Calculated properties

formula  space group  functional  remark  result
θ-Al2Cu  I4/mcm  rSCAN  -  density of states within about 0.4 eV of the Fermi level 0.319 states/eV per atom
TaNbRu3  I4mm  BEEF-vdW  doubtful: it includes the strain energy of another functional's geometry  energy relative to the Cmcm order -0.692 meV/atom
Mg2YSbO6  R3  LDA  -  theoretical band gap 3.5 eV
KLaHf₂O₆  #225  PBE0@PBE  -  theoretical band gap 5.7 eV